First-principles data

[BSE on r²SCAN] trigonal Si2PF11 [P3m1, #156]: P K-edge XLD = 1.905 Mb, BSE core-exciton binding energy of the first P K-edge peak = 7.0 eV